DFT results

1. *MoOF4 + *Al → *MoOF3 + *AlF on Mo(110): RPBE//rev-vdW-DF2 Ea relative to separately adsorbed reactants 0.25 eV
2. reaction Ru(chd)(CO)3* + O* → Ru(CO)3* + cyclo[CH(O)CH2CH2CHCHCH]* on Ru(0001), chd: 1,3-cyclohexadiene: RPBE//rev-vdW-DF2 (remark: only an estimate, as no saddle converged) Ea relative to separately adsorbed reactants 2.36 eV